DFT results

Compound	Symmetry	Theory	Calculated band-gap energy [eV]
BaSr2Cd4	Immm, No. 71	DFT (r2SCAN)	0.00